Calculations on amorphous aluminum tantalum lanthanum silicon oxide (Al<sub>0.5</sub>Ta<sub>0.21</sub>La<sub>0.2</sub>Si<sub>0.09</sub>O<sub>1.755</sub>) with DFT-r2SCAN (remark: a learned potential made the glass) yield a ΔE<sub>form</sub> of -3.212 eV atom⁻¹.
With r2SCAN+D3, we obtain for amorphous Te-As-Si-Ge-Se (27 at.% As, 19 at.% Si, 14 at.% Ge and 7.2 at.% Se, balance Te) (remark: a learned potential made the glass) a ΔE<sub>form</sub> of 0.0323 eV atom⁻¹.
With DFT-r2SCAN, we obtain for amorphous aluminum lanthanum silicon titanium oxide (Al<sub>0.5</sub>La<sub>0.24</sub>Si<sub>0.18</sub>Ti<sub>0.08</sub>O<sub>1.63</sub>) (remark: a learned potential made the glass) a ΔE<sub>form</sub> of -3.265 eV atom⁻¹.
Calculations on amorphous Si-Al-O (cation ratio Si:Al = 80:20) with DFT-r2SCAN (remark: a learned potential made the glass) yield a ΔE<sub>form</sub> of -2.929 eV atom⁻¹.
Calculations on amorphous Se-Sb-Te (24 at.% Sb and 19 at.% Te, balance Se) with r2SCAN+D3 (remark: a learned potential made the glass) yield a ΔE<sub>form</sub> of -0.0620 eV atom⁻¹.
With r2SCAN+D3, we obtain for amorphous SiSe<sub>4</sub> (remark: a learned potential made the glass) a ΔE<sub>form</sub> of -0.210 eV atom⁻¹.
With r2SCAN+D3, we obtain for amorphous As39Sb6Se55 (remark: a learned potential made the glass) a ΔE<sub>form</sub> of -0.0401 eV atom⁻¹.
With DFT-r2SCAN, we obtain for amorphous Si<sub>37</sub>O<sub>40.9</sub>N<sub>22</sub> (remark: a learned potential made the glass) a ΔE<sub>form</sub> of -2.151 eV atom⁻¹.
With r2SCAN+D3, we obtain for amorphous As-Te-Sb-Se (27.5 at.% Te, 18 at.% Sb and 13.5 at.% Se, balance As) (remark: a learned potential made the glass) a ΔE<sub>form</sub> of 0.0414 eV atom⁻¹.
Calculations on amorphous Se-Ge (39 at.% Ge, balance Se) with r2SCAN+D3 (remark: a learned potential made the glass) yield a ΔE<sub>form</sub> of -0.180 eV atom⁻¹.